Calculated properties

Q: What does PET-MAD-S 1.6 (machine-learned potential) give for Al3B5As8 (space group Cm, monoclinic) (ε_biax = -2% in the (010) plane)?
A: The energy relative to the unstrained cell is 9.383 meV/atom and the mean in-plane stress, positive in tension is -4.535 GPa.